DFT results

[r²SCAN+rVV10] orthorhombic Ag₂SnSeS₂ (Cmc2₁) (remark: without LO-TO splitting): highest Γ-point phonon frequency = 364 1/cm
[r²SCAN+rVV10] tetragonal BiIn₂Se₄ (P4/nnc), at T = 600 K: 3rd-order/2nd-order force ratio in percent for thermal displacements with classical statistics = 27, % of heat-carrying phonon scattering from 4ph processes = 17, coherence contribution to lattice thermal conductivity in percent = 17
[r²SCAN] hexagonal ScNi₅ (P6/mmm): √⟨u²⟩ per Cartesian component for Sc at 0 K = 0.052 Å, √⟨u²⟩ per Cartesian component for Ni at 0 K = 0.041 Å
[HSE06 + spin-orbit coupling] orthorhombic Y₃Pd₂Si₃ (Cmcm): n_i(300 K) = 3.5e+21 per cm³, n_i(600 K) = 3.5e+21 per cm³, n_i(900 K) = 3.5e+21 per cm³